Calculated properties

r2SCAN run on tetragonal Co2TaScSb2 (I-42d) finished: shear modulus of elasticity = 89 GPa, elastic modulus = 222 GPa
r²SCAN+rVV10 run on CdSnO2(OH)2 (C2/m) finished: B_0 = 105 GPa
HSE06 run on triclinic WV2S4 (P-1) finished: computed E_gap = 0.00 eV
the study of adsorption in HSE06 (starting from r²SCAN's structures) run on rhombohedral IrBaF6 (R-3), (11-20) surface plane finished: H adsorption energy (HSE06) = -0.93 eV
PBEsol run on trigonal Pd3MgTe6 (P-31m) finished: volume = 23.9 Å3/atom
r²SCAN+D4 run on monoclinic GaPt2GeSe8 (C2/m) (remark: the magnetic order is undecided) finished: magnetic moment per atom = 0.06 μ_B/atom
a search for hops corrected in HSE06 (with a learned potential, which alone relaxed some or all structures) run on hexagonal Mg38TeSe31S6 (P-6), ion: Mg, by: vacancy, directions: 1 finished: HSE06 hybrid-functional diffusion barrier of magnesium vacancies along the easiest route = 0.17 eV
r2SCAN run on monoclinic Ta2SiO7 (C2/c) finished: density = 6.89 g/cm³, decomposition energy (negative if stable) = 36 meV/atom, cohesive energy E_c = 7.08 eV per atom